| Compound | System | Functional | Remark | Monolayer thickness (top atom of the uncoated surface to top atom of the molecules, excluding H) [Å] |
|---|---|---|---|---|
| clean (-111) surface of monoclinic ZrO<sub>2</sub> | ordered monolayer of the amine C6H7N (R-NH2 → RNH2*, R = phenyl), surface density 4.51 molecules per nm², 2 in each cell | rev-vdW-DF2 | this kind of calculation missed its lab check | 4.9 |
| bare WC(0001), ending in W | ordered monolayer of the carboxylic acid C9H18O2 (R-COOH → RCOO* + ½ H2, R = octyl), surface density 3.9 molecules per nm², 2 in each cell | rev-vdW-DF2 | this kind of calculation missed its lab check; a carboxylate has bent over, and binds through its carbon too | 9.5 |
| bare (100) surface of MgO | ordered monolayer of the sulfonic acid C10H5F17O3S (R-SO3H → RSO3* + H*, R = 1H,1H,2H,2H-perfluorodecyl, H* on a surface anion), surface density 3.25 molecules per nm², 2 in each cell | rev-vdW-DF2 | this kind of calculation missed its lab check | 14.9 |
| bare Ag(111) surface | ordered monolayer of the carboxylic acid C13H10O2 (R-COOH → RCOO* + ½ H2, R = biphenyl-4-yl), surface density 4.63 molecules per nm², 2 in each cell | rev-vdW-DF2 | this kind of calculation missed its lab check | 11.2 |
| bare tetragonal SrTiO3(001), SrO-ended | ordered monolayer of the carboxylic acid C5H10O2 (R-COOH → RCOO* + H*, R = butyl, H* on a surface anion), surface density 4.95 molecules per nm², 3 in each cell | rev-vdW-DF2 | this kind of calculation missed its lab check | 7.2 |
| bare (0001) surface of α-Al<sub>2</sub>O<sub>3</sub> | ordered monolayer of the thiol C18H38S (R-SH → RS* + H*, R = octadecyl, H* on a surface anion), surface density 3.41 molecules per nm², 2 in each cell | rev-vdW-DF2 | this kind of calculation missed its lab check | 16.2 |
| bare Rh(111) surface | ordered monolayer of the thiol C11H24S (R-SH → RS* + ½ H2, R = undecyl), surface density 4.02 molecules per nm², 1 in each cell | rev-vdW-DF2 | this kind of calculation missed its lab check | 11.9 |
| bare Al(111) | ordered monolayer of the thiol C11H24S (R-SH → RS* + ½ H2, R = undecyl), 4.15 molecules per nm², 2 per cell | rev-vdW-DF2 | this kind of calculation missed its lab check | 12.5 |
| bare rutile TiO<sub>2</sub>(110) | ordered monolayer of the phosphonic acid C11H25O4P (R-PO(OH)2 → RPO3H* + H*, R = 11-hydroxyundecyl, H* on a surface anion), surface density 5.23 molecules per nm², 2 in each cell | rev-vdW-DF2 | this kind of calculation missed its lab check; sensitive to the slab's thickness; not every molecule is bonded to the surface; protons moved, so the layer isn't quite the equation's product | 16.9 |
| bare β-Ga<sub>2</sub>O<sub>3</sub>(010) | ordered monolayer of the alcohol C8H18O (R-OH → RO* + H*, R = octyl, H* on a surface anion), surface density 2.91 molecules per nm², 2 in each cell | rev-vdW-DF2 | this kind of calculation missed its lab check; includes a rearrangement of the surface | 6.7 |
| bare monoclinic HfO2(001) | ordered monolayer of the thiol C6H5F9S (R-SH → RS* + H*, R = 1H,1H,2H,2H-perfluorohexyl, H* on a surface anion), 1.9 molecules per nm², 1 per cell | rev-vdW-DF2 | this kind of calculation missed its lab check; includes a rearrangement of the surface | 5.2 |
| hydroxylated wurtzite ZnO(0001), with 5.6 bridging OH per nm² | ordered monolayer of the silanetriol C10H7F17O3Si (O-H* + R-Si(OH)3 → O-Si(OH)2R* + H2O, R = 1H,1H,2H,2H-perfluorodecyl), surface density 2.22 molecules per nm², 2 in each cell | rev-vdW-DF2 | this kind of calculation missed its lab check; the polar slab has an unscreened field; the silanes aren't cross-linked; protons moved, so the layer isn't quite the equation's product; includes a rearrangement of the surface | 10.4 |